{"formula": "PdS₂O₅", "sg": "Cmcm", "xc": "r2SCAN+rVV10", "formation energy per atom [eV per atom]": -0.97}